DFT results

* GdCo3B2 in P6/mmm: r²SCAN (remark: metallic, and in good metals electrons carry most of the heat) K/μ 1.51, compressional wave velocity 6.49 km s⁻¹, v$_t$ 3.85 km s⁻¹, mean sound speed 4.26 km s⁻¹, Θ$_D$ 573 K, minimum lattice thermal conductivity 1.6 W/(m·K)
* hexagonal Zr$_{10}$Ga$_3$Bi$_3$ in P-62m: r²SCAN (remark: metallic, and in good metals electrons carry most of the heat) K/μ 2.06, compressional wave velocity 4.70 km s⁻¹, v$_t$ 2.55 km s⁻¹, mean sound speed 2.85 km s⁻¹, Θ$_D$ 303 K, minimum lattice thermal conductivity 0.69 W/(m·K)
* cubic Mg$_6$ZrS$_8$ in Fm-3m: r²SCAN K/μ 1.48, compressional wave velocity 6.71 km s⁻¹, v$_t$ 4.00 km s⁻¹, mean sound speed 4.43 km s⁻¹, Θ$_D$ 494 K, minimum lattice thermal conductivity 1.2 W/(m·K)
* Rb3PdF5 in P4/mbm: r²SCAN K/μ 3.18, compressional wave velocity 3.03 km s⁻¹, v$_t$ 1.43 km s⁻¹, mean sound speed 1.60 km s⁻¹, Θ$_D$ 177 K, minimum lattice thermal conductivity 0.45 W/(m·K)